Computed values

Q: What does r2SCAN give for a Ga atom (with a share of the trapped electrons; neighbours O at 1.85, 1.92 and 1.93 Å; nearest metal Ga at 2.42 Å; 3.63 Å from the defect) at interstitial H (charge -1; as a hydroxyl; nearest metals Zn at 2.5 Å, Ga at 2.7 Å, In at 2.9 Å, Ga at 3.3 Å and Ga at 3.6 Å) in InGaZnO4 (amorphous, low density, 5.24 g/cm³) (remark: not checked against measurements; a learned potential made the glass; metals trap two of the electrons, and in HSE06 such forms are almost never as stable as charge +1; includes a lasting rearrangement of the glass; without the cell's charged background, about 0.2 eV higher per unit of positive charge; with the core hole its sign may differ)?
A: The initial-state contribution to the Ga 1s binding energy shift from the average over Ga atoms in the defect-free film is 0.16 eV and the defect-induced initial-state shift in the Ga 1s binding energy of the same atom is 0.23 eV.